Calculated properties

ZnMgSSe in Pmm2 (+2% strain applied along the [001] axis) was studied in DFT-PBE, where its static dielectric constant κ equals 9.
Within DFT-PBEsol, SrSb2O6 in P-31m (on the lattice of CaSb2O6) is found to have a static dielectric constant κ of 9.
Within PBE+D3(BJ), 4H-SnS2 (biaxially strained by -1.6% in the (0001) plane) is found to have a static dielectric constant κ of 14. In the lab, unstrained SnS2 (P-3m1) shows a static permittivity of 17.8 (in the basal plane, infrared reflectivity).
Within DFT-PBEsol, tetragonal YOCl in P4/nmm is found to have a static dielectric constant κ of 17.
Within DFT-PBEsol, WSnO5 in Pmc2_1 is found to have a static dielectric constant κ of 9.
Within DFT-PBEsol, PbTiO3 in Amm2 is found to have a static dielectric constant κ of 202. In experiments on PbTiO3 (tetragonal perovskite, P4mm), the static permittivity is 200 (298 K).
Within DFT-PBEsol, ZnBaOS in Cmcm is found to have a static dielectric constant κ of 17.
SnTiBa2O6 in Fm-3m (biaxially strained by +2.25% in the (110) plane) was studied in DFT-PBE, where its static dielectric constant κ equals 57.
Within DFT-PBEsol, 2H-SiC (under 15 GPa pressure) is found to have a static dielectric constant κ of 10. In experiments on SiC (3C and 6H) at ambient pressure, the static permittivity is 9.7.
Within DFT-PBEsol, InScYN3 in P3m1 (biaxially strained by -1.6% in the (10-10) plane) is found to have a static dielectric constant κ of 42.
Within DFT-PBE, HfZrSi2O8 in I-4m2 (+2.4% uniaxial strain along [100]) is found to have a static dielectric constant κ of 13.
Within DFT-PBEsol, ZnMgO2 in P4/mmm (+3% strain applied along the [110] axis) is found to have a static dielectric constant κ of 20.
RbBr in Pm-3m was studied in DFT (LDA), where its static dielectric constant κ equals 7. When RbBr (Fm-3m) is measured, the static permittivity is 4.7 (bulk).
Mg2ZnO3 in P-3m1 (-1% uniaxial strain along [0001]) was studied in PBEsol+D3(BJ), where its static dielectric constant κ equals 13.
ZnO was studied in DFT-PBE (remark: doubtful), where its static dielectric constant κ equals 11. When it is measured, the static permittivity is 8.33.
GeC in P3m1 (-4.5% biaxial strain in the (0001) plane) was studied in r²SCAN+D3(BJ), where its static dielectric constant κ equals 10.